orthorhombic BaMn₂O₃ [Immm, No. 71]
functional: r2SCAN + spin-orbit coupling
orbital moment per Mn atom for M ∥ [−0.48 1 0]: 0.001 μ_B
m_L(Mn) with spins along the c direction: 0.002 μ_B

tetragonal TiNi₂Rh [P4/mmm, No. 123]
functional: r2SCAN + spin-orbit coupling
m_L(Ni) with spins along the c direction: 0.027 μ_B
m_L(Rh) with spins along the c direction: 0.013 μ_B
orbital magnetic moment of rhodium with spins along the a axis: 0.013 μ_B